Computed values

We ran r2SCAN+rVV10 on Ag4CoS3 (space group Pc) and found that its density ρ is 6.84 g/cm^3, its energy above the convex hull of competing phases is 52 meV atom⁻¹, its cohesion energy is 3.55 eV per atom and its electronic DOS g(EF) is 0.09 per eV per atom.
When CuMn(CO₃)₂ (space group C2/m, no. 12) is calculated with r2SCAN+U, the shear modulus G is 23 GPa and the Young's modulus (Y) is 61 GPa.
When AgMo2AsS3 (space group Pm) is calculated with HSE, the theoretical Eg^dir is 1.43 eV.
We ran r2SCAN+rVV10 on GeBN₂Cl (space group P2₁, no. 4) and found that its volume per atom is 15.1 A^3/atom.
We ran r²SCAN on Mn₃CuPo₄ (space group P4/nmm, no. 129) and found that its E_form is -0.24 eV per atom.
When VMn₃Al₂ (space group P3̄m1, no. 164) is calculated with r²SCAN, the shear modulus G is 80 GPa and the Young's modulus (Y) is 194 GPa.
When ThMnSiN (space group P4/nmm) is calculated with r²SCAN, the E_form is -1.04 eV per atom.
When In3NbS6 (space group P3m1) is calculated with r2SCAN+rVV10, the E_form is -0.90 eV per atom.
When the (001) face of MgTi₅Cr₆Ge₆ (space group Amm2, no. 38) is calculated with r²SCAN, the surface energy γ is 1.90 J/m^2.
When BeCdSn₂As₄ (space group I4̄2m, no. 121) is calculated with G₀W₀@HSE06 with spin-orbit coupling, the E_inv (G0W0, negative for inverted bands) is 0.80 eV, the G0W0 class margin is 0.80 eV and the lasting inversion energy E_inv at the G_0W_0 level is 0.80 eV.
We ran r2SCAN+rVV10 on MgZrAs₂Se₆ (space group C2/m, no. 12) and found that its net magnetic moment μ is 0.00 Bohr magnetons per atom.
When TiMnSi (space group P6̄2m, no. 189) is calculated with r²SCAN, the shear modulus G is 89 GPa and the Young's modulus (Y) is 215 GPa.
We ran GGA-PBEsol on Nb₅Mn₄Pd (space group C2/m, no. 12) and found that its largest atom-resolved magnetic moment is 1.70 Bohr magnetons, its saturation magnetization is 0.00 T, its abs((N_↑ − N_↓)/(N_↑ + N_↓)) at EF is 0.00 % and its energy of the lowest non-ferromagnetic order relative to the ferromagnetic state is -14 meV per magnetic atom.
We ran r²SCAN on Ti8Si (space group P-3m1) and found that its volume per atom is 16.4 A^3/atom.
When Ba₃La₂V₅O₁₅ (space group P4/mmm, no. 123) is calculated with r²SCAN, the volume per atom is 12.1 A^3/atom.
We ran r²SCAN on Ba3NiTe4 (space group Pmmm) and found that its E_form is -1.48 eV per atom.